LAK ΔSCF on r2SCAN geometries gives a Ga atom (neighbours O at 1.86, 1.91, 1.98, 2.00 and 2.14 Å; nearest metal Ga at 2.81 Å; 3.72 Å from the defect) at an O vacancy (charge +2; the missing O was bonded to 1 In and 2 Ga; nearest metals Ga at 1.8 Å, In at 2.1 Å, Ga at 2.6 Å, Ga at 3.2 Å and In at 3.3 Å) in a-InGaO (In:Ga = 1:2) (remark: not checked against measurements; a learned potential made the glass; includes a lasting rearrangement of the glass; without the cell's charged background, about 0.2 eV higher per unit of positive charge) a core-level Ga 2p binding-energy shift (relative to its element's mean in the defect-free film) of 0.77 eV.